DFT results

| Formula | Symmetry | Case | Functional | Remark | Result |
|---|---|---|---|---|---|
| MnP-type PdSn | - | (1 0 1) face | r2SCAN meta-GGA | on (101), next to Pd | r2SCAN activation energy for H2 dissociation from the gas phase 0.49 eV; r2SCAN TS energy for H2 dissociation relative to the gas-phase molecule and clean surface 0.49 eV |
| FeN2W | No. 194 | (10-13) face | the study of a molecule's splitting in DFT (r2SCAN, on a path from the gas that only a learned potential relaxed) | on (10−13) | r2SCAN activation energy for H2 dissociation from the gas phase 0 eV |
| monoclinic Cr3S4 | - | (1 0 0) face | r2SCAN meta-GGA | on (100), next to S | r2SCAN activation energy for H2 dissociation from the gas phase 1.955 eV; r2SCAN TS energy for H2 dissociation relative to the gas-phase molecule and clean surface 1.95 eV |
| Co4In9Sc11 | No. 65 | (1 1 0) face | the study of a molecule's splitting in DFT (r2SCAN, on a path from the gas that only a learned potential relaxed) | on (110) | r2SCAN activation energy for H2 dissociation from the gas phase 0 eV |
| MgN5Ti4 | No. 12 | (1 0 1) face | r2SCAN meta-GGA | on (101), next to N and Ti | r2SCAN activation energy for H2 dissociation from the gas phase 0.569 eV; H2 dissociation barrier relative to the adsorbed molecule at the r2SCAN level 0.66 eV; r2SCAN TS energy for H2 dissociation relative to the gas-phase molecule and clean surface 0.57 eV; H2 dissociated-state energy with the fragments next to each other (r2SCAN meta-GGA) 0.34 eV |
| LiSc4O5 | I4/m | (001) surface | r2SCAN meta-GGA | on (001), nearest to Sc | r2SCAN activation energy for H2 dissociation from the gas phase 0.03 eV |
| Y12Al3O5 | Ia-3d | (110) surface | r2SCAN meta-GGA | on (110), with the saddle 0.11 eV below the gas | r2SCAN activation energy for H2 dissociation from the gas phase 0 eV |
| GdNi2Sn | No. 51 | (0 0 1) face | r2SCAN meta-GGA | on (001), next to Gd and Sn | r2SCAN activation energy for H2 dissociation from the gas phase 0.29 eV; H2 dissociation barrier relative to the adsorbed molecule at the r2SCAN level 0.42 eV; r2SCAN TS energy for H2 dissociation relative to the gas-phase molecule and clean surface 0.29 eV; H2 dissociated-state energy with the fragments next to each other (r2SCAN meta-GGA) 0.02 eV |
| CuIn4Li | No. 140 | (1 1 0) face | r2SCAN meta-GGA | on the second side of (110), next to Cu | r2SCAN activation energy for H2 dissociation from the gas phase 0.66 eV; H2 dissociation barrier relative to the adsorbed molecule at the r2SCAN level 0.73 eV; r2SCAN TS energy for H2 dissociation relative to the gas-phase molecule and clean surface 0.66 eV |
| AsGa4Sb3 | No. 121 | (1 0 2) face | r2SCAN meta-GGA | on (102), next to Ga and Sb | r2SCAN activation energy for H2 dissociation from the gas phase 0.936 eV; H2 dissociated-state energy with the fragments next to each other (r2SCAN meta-GGA) 0.15 eV; r2SCAN TS energy for H2 dissociation relative to the gas-phase molecule and clean surface 0.94 eV |
| B2 RhGa | Pm-3m | (110) surface | r2SCAN meta-GGA | on (110), with the saddle 0.39 eV below the gas | r2SCAN activation energy for H2 dissociation from the gas phase 0 eV |
| Hf5N4 | I4/m | (001) surface | r2SCAN meta-GGA | on (001), next to Hf | r2SCAN activation energy for H2 dissociation from the gas phase 0.127 eV; H2 dissociation barrier relative to the adsorbed molecule at the r2SCAN level 0.31 eV; r2SCAN TS energy for H2 dissociation relative to the gas-phase molecule and clean surface 0.13 eV; H2 dissociated-state energy with the fragments next to each other (r2SCAN meta-GGA) -1.31 eV |
| Nb2TaW2 | No. 139 | (0 0 1) face | the study of a molecule's splitting in DFT (r2SCAN, on a path from the gas that only a learned potential relaxed) | on (001) | r2SCAN activation energy for H2 dissociation from the gas phase 0 eV |
| Zr4N5 | C2/m | (31-2) surface | r2SCAN meta-GGA | on (31−2), next to N and Zr | r2SCAN activation energy for H2 dissociation from the gas phase 0.293 eV; H2 dissociation barrier relative to the adsorbed molecule at the r2SCAN level 0.43 eV; r2SCAN TS energy for H2 dissociation relative to the gas-phase molecule and clean surface 0.29 eV; H2 dissociated-state energy with the fragments next to each other (r2SCAN meta-GGA) -0.07 eV |
| Ag2ZnSiTe4 | I-42m | (110) surface | r2SCAN meta-GGA | on (110), next to Te and Zn | r2SCAN activation energy for H2 dissociation from the gas phase 0.89 eV; H2 dissociation barrier relative to the adsorbed molecule at the r2SCAN level 0.97 eV; r2SCAN TS energy for H2 dissociation relative to the gas-phase molecule and clean surface 0.89 eV |
| Al4Ta11 | No. 10 | (1 0 -1) face | r2SCAN meta-GGA | on the Ta3Al side of (10−1), with the saddle 0.62 eV below the gas | r2SCAN activation energy for H2 dissociation from the gas phase 0 eV |